First-principles data

## hexagonal Ti<sub>6</sub>AlPb (P-6m2, No. 187)
PET-OMAD-S (machine-learned potential) results
ΔE<sub>f</sub>: -0.19 eV atom⁻¹

## tetragonal Sc<sub>2</sub>PdCu (P4/mmm, No. 123)
MS-PBEl results
ΔE<sub>f</sub>: -0.63 eV atom⁻¹

## trigonal MgSnBr<sub>6</sub> (P312, No. 149)
WC results
ΔE<sub>f</sub>: -1.02 eV atom⁻¹

## monoclinic Bi<sub>2</sub>Sb<sub>2</sub>Te<sub>3</sub>S<sub>3</sub> (Pm, No. 6)
PET-MAD-S 1.6+D3(BJ) (machine-learned potential) results
ΔE<sub>f</sub>: -0.28 eV atom⁻¹